Computed values

Within r²SCAN+rVV10, the (10-10) facet of Cu5Mg (space group R32) (7.8 Å thin film) is found to have a density of states within about 0.2 eV of the Fermi energy of 0.319 states/eV per atom.